First-principles data

Formula, Symmetry, System, Method, Remark, Result
monoclinic NaAuTe2, #12, +1% biaxial strain in the (001) plane, r²SCAN+rVV10, -, density of states within about 0.2 eV of the Fermi level 0.164 states/eV per atom; mean Fermi velocity 8.580 10⁵ m/s
orthorhombic In4NSb3, #23, -, MS-PBEl, "doubtful: the k-mesh, or the interpolation on it, may be too coarse", density of states within about 0.2 eV of the Fermi level 0.465 states/eV per atom
CuPt-ordered In2AsSb, R3m, at 6 GPa, r²SCAN, -, density of states within about 0.2 eV of the Fermi level 0.014 states/eV per atom
orthorhombic LaZn2GeC, #63, -, vdW-DF-cx, -, density of states within about 0.2 eV of the Fermi level 0.415 states/eV per atom
Ta2SnS4Se2, P3m1, -1.2% biaxial strain in the (0001) plane, rev-vdW-DF2, -, "density of states within about 0.2 eV of the Fermi level 0.723 states/eV per atom; energy relative to the unstrained cell 2.471 meV/atom; mean in-plane stress, positive in tension -1.424 GPa"
cubic Pd3In, #225, -, r²SCAN, -, density of states within about 0.2 eV of the Fermi level 0.377 states/eV per atom; mean Fermi velocity 7.088 10⁵ m/s
orthorhombic ZnBi, #51, -, vdW-DF2, -, density of states within about 0.2 eV of the Fermi level 0.464 states/eV per atom
monoclinic NiFe2Se4, #12, -, r²SCAN-L, doubtful, density of states within about 0.2 eV of the Fermi level 0.507 states/eV per atom; spin polarisation near the Fermi level 23.36 %; largest spin moment on one atom 2.538 μB
monoclinic Co5Ir2, #12, -, r²SCAN, -, density of states within about 0.2 eV of the Fermi level 0.977 states/eV per atom; spin polarisation near the Fermi level -54.70 %; largest spin moment on one atom 1.956 μB
tetragonal RhPt5, #123, -, r²SCAN+rVV10, -, density of states within about 0.2 eV of the Fermi level 1.748 states/eV per atom
tetragonal Hf5Sb4, #87, on the lattice of Hf5Bi4, BEEF-vdW, -, density of states within about 0.2 eV of the Fermi level 1.016 states/eV per atom
tetragonal RhNi3Pd2, #123, on the lattice of RhPt3Pd2, r²SCAN, -, density of states within about 0.2 eV of the Fermi level 1.143 states/eV per atom; spin polarisation near the Fermi level -70.29 %; largest spin moment on one atom 1.106 μB
MoPt2Cu, I4/mmm, -, LDA, -, density of states within about 0.2 eV of the Fermi level 0.825 states/eV per atom; mean Fermi velocity 3.023 10⁵ m/s
tetragonal HfCo2Ni2Al3, #115, on the lattice of HfCo2Ni2Ga3, r²SCAN, -, density of states within about 0.2 eV of the Fermi level 0.727 states/eV per atom
triclinic Ir4Al5, #2, -, BEEF-vdW, -, density of states within about 0.2 eV of the Fermi level 0.278 states/eV per atom
tetragonal Ti2NbMn3, #123, -2.25% uniaxial strain along [001], GGA-PBEsol, -, "density of states within about 0.2 eV of the Fermi level 0.871 states/eV per atom; energy relative to the unstrained cell 7.012 meV/atom; uniaxial stress, positive in tension -7.648 GPa"